Computed values

gaseous Sn(OH)2, name: dihydroxotin by B2GP-PLYP-D3(BJ)//ωB97X-D3(BJ) (remark: not checked against measurements) => vertical IE 9.95 eV, adiabatic IP 9.50 eV, electron affinity (vertical) 0.25 eV, electron affinity E(optimized neutral) − E(optimized anion) 0.48 eV, E(neutral) − E(anion) at the anion's equilibrium geometry 0.79 eV
a single Cu adatom on one layer of pseudomorphic Ni on Cu(100) by r²SCAN+rVV10 (remark: this method missed its lab check on metal adatoms; the added element's arrangement is assumed) => Ead, free-atom reference (negative for exothermic adsorption) -3.697 eV